DFT results

crystal, space group, case, functional, remark, result
ZrHf2SiC4, P3m1, -, MS1, -, calculated widest gap near the Fermi level 1.290 eV; calculated gap between filled and empty levels 1.290 eV
ZrSnTe2S2, -, sheet, r²SCAN, -, work function 5.54 eV
Ru2In3Pb, Fmmm, -, PET-OMAD-S (machine-learned potential), -, elastic Debye temperature 274.0 K
Sc2W2C3, P-1, "Ta substituting for W, 1 in 10", HSE12s, -, density of states within about 0.4 eV of the Fermi level 0.251 states/eV per atom
Ga5AlN6, Pmm2, "neutral Al vacancy, 48-atom cell", r2SCAN+rVV10, -, net spin moment of the cell 3 μB; largest spin moment on one atom 0.561 μB
NiMg2SO3, Amm2, -, TPSS, doubtful: it includes the strain energy of another functional's geometry, formation energy -1.73 eV per atom
SnFe2PbO6, Pmn2_1, -, SevenNet-l3i5 (machine-learned potential), not the ground state, volume 12.1 Å³ per atom
Rh3Ti (111), Pm-3m, 6.6 Å thin film, MS-PBEl, doubtful: it includes the strain energy of another functional's geometry, surface energy 2.43 J/m²
Al3ZnSr2, Cm, -, r2SCAN+SOC, -, density of states within about 0.4 eV of the Fermi level 0.412 states/eV per atom
InZr2N, P6_3/mmc, -, HISS, -, density of states within about 0.4 eV of the Fermi level 0.314 states/eV per atom
Ru3Ni2Co2, Cm, -, GGA-PBEsol, -, lattice constant a 4.478 Å; lattice constant b 2.586 Å; lattice constant c 14.43 Å; density 10.76 g/cm³; mean distance to the nearest neighbour 2.499 Å; mean distance from Ru to its 12 nearest neighbours 2.582 Å
Hf2CN4 (10-11), P-3m1, 11.3 Å thin film, r2SCAN+D3(BJ)-ATM, -, electron affinity 2.67 eV